Calculated properties

CoCu7 (Fm-3m) / EAM (force field) (remark: not the ground state) / longitudinal sound velocity v_l (polycrystalline) 4.784 km/s / shear sound speed (polycrystalline) 2.411 km/s / θ_D from the mean sound velocity 354.2 K